Computed values

Pb<sub>3</sub>ZnSeTe<sub>3</sub> (Amm2) by DFT (PBEsol) -> lowest zone-center optical phonon frequency (negative if imaginary) 27.10 cm-1
Nb2WMo (Pmmm) by vdW-DF2 -> lowest zone-center optical phonon frequency (negative if imaginary) 143.0 cm-1
HfTaNbMo<sub>3</sub> (Cmm2) by DFT (PBEsol) -> lowest zone-center optical phonon frequency (negative if imaginary) 53.63 cm-1, electron-phonon coupling constant λ 0.692, electron mean free path at 300 K 5.945 nm
Sc<sub>2</sub>HfSe<sub>4</sub> (Cmmm) by SevenNet-0 (machine-learned potential) -> lowest zone-center optical phonon frequency (negative if imaginary) 44.04 cm-1